(001) SnF4, reaction Sn* + 4 F* + PMe3(g) → Sn vacancy + SnF4(PMe3)(g) at a top Sn atom (originally bonded to 6 F), A = 1.65 nm² per surface cell / r²SCAN+rVV10 (remark: not checked against measurements) / overall reaction energy per atom removed 2.97 eV
β-ZrF4(100), reaction Zr* + 4 F* + CH4(g) → Zr vacancy + ZrF3(CH3)(g) + HF(g) at a top Zr atom (originally bonded to 6 F), 1.54 nm² cell / r²SCAN+rVV10 (remark: this method missed its lab check on which materials etch) / overall reaction energy per atom removed 5.84 eV
fluorinated bixbyite In2O3(111), with 3.4 F per nm², reaction In* + 3 F* + Hacac(g) → In vacancy + InF2(acac)(g) + HF(g) at a top In atom (originally bonded to 3 O and 3 F), 1.78 nm² cell / rev-vdW-DF2//r²SCAN+rVV10 (remark: r2SCAN+rVV10 missed its lab check on which materials etch) / overall reaction energy per atom removed 4.75 eV
bulk solid Ga2O3 in C2/m, etch reaction 1/2 Ga2O3(s) + 3 Hacac(g) → Ga(acac)3(g) + 1.5 H2O(g) / rev-vdW-DF2//r²SCAN+rVV10 (remark: only r2SCAN+rVV10 has a lab check's verdict) / overall reaction energy per atom removed 0.02 eV
α-PdCl2 (110), reaction Pd* + 2 Cl* + NH3(g) → Pd vacancy + PdCl2(NH3)(g) at a top Pd atom (originally bonded to 4 Cl), A = 1.55 nm² per surface cell / HSE06-D3(BJ)//r²SCAN+rVV10 (remark: not checked against measurements) / overall reaction energy per atom removed 3.84 eV
bulk solid AlF3 in R-3c, etch reaction AlF3(s) + pyridine(g) → AlF3(py)(g) (py = pyridine) / r²SCAN+rVV10 / overall reaction energy per atom removed 1.42 eV
bulk solid LiF in Fm-3m, etch reaction LiF(s) + pyridine(g) → LiF(py)(g) (py = pyridine) / ωB97M-V//r²SCAN+rVV10 (remark: only r2SCAN+rVV10 has a lab check's verdict) / overall reaction energy per atom removed 1.97 eV
F-terminated α-Al2O3(0001) (10.2 F/nm²), reaction Al* + 3 F* + 2 SiI4(g) → Al vacancy + AlFI2(g) + 2 SiFI3(g) at a top Al atom (originally bonded to 3 F and 3 O), reconstructed surface, 1.37 nm² cell / HSE06-D3(BJ)//r²SCAN+rVV10 (remark: r2SCAN+rVV10 missed its lab check on which materials etch; the starting site has a lower form; the surface has many rebuilt forms, and lower ones may exist) / overall reaction energy per atom removed 4.20 eV
NiCl2(10-14), reaction Ni* + 2 Cl* + 2 Hhfac(g) → Ni vacancy + Ni(hfac)2(g) + 2 HCl(g) at a top Ni atom (originally bonded to 5 Cl), 1.44 nm² cell / rev-vdW-DF2//r²SCAN+rVV10 (remark: r2SCAN+rVV10 missed its lab check on which materials etch; a structure isn't fully relaxed; another spin state is close in energy) / overall reaction energy per atom removed 1.68 eV
β-ZrF4(100), reaction Zr* + 4 F* + 2 NH3(g) → Zr vacancy + ZrF4(NH3)2(g) at a top Zr atom (originally bonded to 6 F), 1.54 nm² cell / RPBE//r²SCAN+rVV10 (remark: not checked against measurements) / overall reaction energy per atom removed -0.49 eV
(0001) LaF3, reaction La* + 3 F* + 2 H2(g) → La vacancy + LaH2F(g) + 2 HF(g) at a top La atom (originally bonded to 9 F), A = 1.33 nm² per surface cell / ωB97M-V//r²SCAN+rVV10 (remark: r2SCAN+rVV10 missed its lab check on which materials etch) / overall reaction energy per atom removed 11.36 eV
(110) MgF2, reaction Mg* + 2 F* + 2 PMe3(g) → Mg vacancy + MgF2(PMe3)2(g) at a top Mg atom (originally bonded to 5 F), A = 1.58 nm² per surface cell / rev-vdW-DF2//r²SCAN+rVV10 (remark: not checked against measurements) / overall reaction energy per atom removed 3.70 eV